wurtzite AlN co-doped with Mg (12.5% of cation sites) and Ti (12.5% of cation sites), unstressed, one Al36Mg6Ti6N48 SQS, +P to −P along the lowest unconstrained path located, 48 f.u. switched by r²SCAN+rVV10 → volume per cation site at the transition state 21.98 Å3, axial ratio c/a at the transition state 1.573, calculated bandgap (at the transition state) 1.91 eV
Hf0.5Zr0.5O2 (polar orthorhombic Pca2₁) doped with Zn on 3.12% of the cation sublattice and charge-balanced by vacancies on 1.56% of O sites, zero stress, one Zr16Hf15ZnO63 SQS supercell, coherent switching, oxygen moving across the cation planes, Pbcm pathway by r²SCAN+rVV10 → volume per cation site at the transition state 32.78 Å3, calculated bandgap (at the transition state) 3.74 eV
layered hexagonal (held flat) ZnO with Mg on 25% of the cation sites, with the dopants filling adjacent basal planes in turn, stress-free, Zn36Mg12O48 cell by r²SCAN+rVV10 → cell volume per cation 22.24 Å3, axial ratio c/a 1.264
Ca/Zr co-doped zinc-blende Al0.75Sc0.25N (2.08% Ca and 2.08% Zr, as fractions of cation sites), fully relaxed, single Al34Sc12ZrCaN48 SQS by r²SCAN+rVV10 → cell volume per cation 23.10 Å3
polar orthorhombic (Pca21) ZrO2 with Mo on 12.5% of the cation sites and compensating vacancies on 6.25% of the cation sites, stress-free, one quasi-random Zr26Mo4O64 cell, uniform polarization reversal through the tetragonal structure by r²SCAN+rVV10 (remark: the tetragonal structure is distorted) → volume per cation site at the transition state 34.23 Å3, calculated bandgap (at the transition state) 1.54 eV
polar orthorhombic (Pca21) ZrO2 with N on 3.12% of the anion sites and compensating vacancies on 1.56% of the O sites, (001) film at 0% biaxial strain, Zr32O61N2 cell by r²SCAN+rVV10 → cell volume per cation 34.02 Å3, ⟨δ_polar⟩ of the anions from fluorite sites 0.273 Å, mean in-plane stress (tensile positive) 0.0 GPa
zinc blende GaN with Hf on 12.5% of the cation sites and compensating vacancies on 4.17% of the cation sites, stress-free, one quasi-random Ga40Hf6N48 cell by r²SCAN+rVV10 → cell volume per cation 23.23 Å3
tetragonal (P42/nmc) Hf0.5Zr0.5O2 with La on 6.25% of the cation sites, compensating vacancies on 1.56% of the O sites and uncompensated vacancies on 1.56% of the O sites, stress-free, one quasi-random Hf15Zr15La2O62 cell by r²SCAN+rVV10 (remark: the tetragonal cell is distorted, and is tetragonal only on average) → cell volume per cation 33.93 Å3
wurtzite GaN with La on 33.3% of the cation sites, (0001) film at +3% biaxial strain, one quasi-random Ga32La16N48 cell by r²SCAN+rVV10 → cell volume per cation 28.99 Å3, axial ratio c/a 1.517, u_avg (wurtzite internal parameter) 0.3939, mean in-plane stress (tensile positive) 5.0 GPa
Hf0.5Zr0.5O2 (polar orthorhombic Pca2₁) doped with Mg on 3.12% of the cation sublattice and charge-balanced by vacancies on 1.56% of O sites, Zr16Hf15MgO63 SQS supercell, one configuration, matched to the polar phase's (111) plane at -1% biaxial strain, own lowest-energy orientation by r²SCAN+rVV10 → cell volume per cation 33.16 Å3, mean in-plane stress (tensile positive) -3.5 GPa
monoclinic ZrO2, space group P21/c, with Ge substituted on 6.25% of the cation sublattice, Zr30Ge2O64 SQS supercell, one configuration, matched to the polar phase's (111) plane at -1% biaxial strain, own lowest-energy orientation by r²SCAN+rVV10 (remark: the monoclinic phase is strongly distorted) → cell volume per cation 34.95 Å3, mean in-plane stress (tensile positive) 1.0 GPa
polar orthorhombic (Pca21) ZrO2 with Y on 6.25% of the cation sites, Ge on 3.12% of the cation sites and compensating vacancies on 1.56% of the O sites, stress-free, one quasi-random Zr29Y2GeO63 cell, uniform polarization reversal with the polar and spacer layers swapping roles by r²SCAN+rVV10 → volume per cation site at the transition state 34.29 Å3, calculated bandgap (at the transition state) 4.12 eV